When Li2LaTbO2Se2 (P4mm) is calculated with DFT (r2SCAN) (remark: 4f levels left out), the energy above hull is 21 meV/atom and the density is 5.78 g/cm³.